First-principles data

Crystal  Symmetry  System  Method  Remark  Result  experiment
trigonal Be₄Zn₄S₅Se₃  P3m1  -  PET-MAD-S 1.6 (machine-learned potential)  -  lowest Γ-point phonon frequency excluding acoustic modes (imaginary reported as negative) 36.03 cm-1; mean κ_lat (T = 300 K) 16.75 W/mK; κL (⊥ c, 300 K) 19.91 W/mK; c-axis κ_lat at 300 K 10.43 W/mK; orientation-averaged phonon thermal conductivity at 300 K for isotopically pure material 18.18 W/mK  -
CsCl-type ruthenium aluminide  -  +3% shear, axes [001] and [110]  PET-MAD-S 1.6 (machine-learned potential)  -  lowest Γ-point phonon frequency excluding acoustic modes (imaginary reported as negative) 300.3 cm-1  -
Ba2IrZnO6  Fm-3m  -  DFT-HSE06  not the ground state  lowest Γ-point phonon frequency excluding acoustic modes (imaginary reported as negative) 113.7 cm-1  -
pyrochlore lutetium hafnate  -  -  MACE-MPA-0 (machine-learned potential)  -  lowest Γ-point phonon frequency excluding acoustic modes (imaginary reported as negative) -34.56 cm-1  -
orthorhombic ScZrIr₂  Cmmm  -  DFT-PBEsol  -  lowest Γ-point phonon frequency excluding acoustic modes (imaginary reported as negative) 36.17 cm-1; e-ph coupling constant 0.416; electronic mean free path ℓ at 300 K 10.96 nm  -
Pb3Ge11  R3m  -  PET-OMAD-S (machine-learned potential)  metallic, and in good metals electrons carry most of the heat; the lattice part leaves out scattering by electrons, so may be too high  lowest Γ-point phonon frequency excluding acoustic modes (imaginary reported as negative) 19.11 cm-1; mean κ_lat (T = 300 K) 3.460 W/mK; κL (⊥ c, 300 K) 4.270 W/mK; c-axis κ_lat at 300 K 1.840 W/mK; orientation-averaged phonon thermal conductivity at 300 K for isotopically pure material 3.607 W/mK  -
rhombohedral Cu₅Ge  R32  (0001)-plane biaxial strain: +2.4%, cell clamped out of plane  SevenNet-0 (machine-learned potential)  -  lowest Γ-point phonon frequency excluding acoustic modes (imaginary reported as negative) 75.39 cm-1  -
AlN  F-43m  +1.5% biaxial strain in the (001) plane  DFT-PBEsol  -  lowest Γ-point phonon frequency excluding acoustic modes (imaginary reported as negative) 629.1 cm-1; mean κ_lat (T = 300 K) 266.6 W/mK; κL (⊥ c, 300 K) 268.5 W/mK; c-axis κ_lat at 300 K 262.8 W/mK; orientation-averaged phonon thermal conductivity at 300 K for isotopically pure material 267.0 W/mK  unstrained AlN (phase not stated): thermal conductivity 180 W/(m K) (ceramic, sintered with 8% Y2O3, yttrium aluminate second phase); unstrained AlN (wurtzite, P63mc): thermal conductivity 2.5 W/(cm K), or 250 W/(m K) (single crystal, 300 K), thermal conductivity 180 W/(m K) (ceramic)
Cs2CaCd2S4  C2/m  -1.2% uniaxial strain along [100]  DFT-PBEsol  -  lowest Γ-point phonon frequency excluding acoustic modes (imaginary reported as negative) 41.72 cm-1; mean electronic dielectric constant ε∞ 4.855; mean long-wavelength refractive index 2.203  -
hexagonal Si₂CGe  P6₃mc  -  DFT (LDA)  -  lowest Γ-point phonon frequency excluding acoustic modes (imaginary reported as negative) 71.46 cm-1  -
Sc3RuAg2  P4/mmm  -1% uniaxial strain along [001]  DFT-PBEsol  -  lowest Γ-point phonon frequency excluding acoustic modes (imaginary reported as negative) 78.32 cm-1  -
CdZn7S6Se2  P3m1  -  Stillinger-Weber (force field)  -  lowest Γ-point phonon frequency excluding acoustic modes (imaginary reported as negative) 31.39 cm-1  -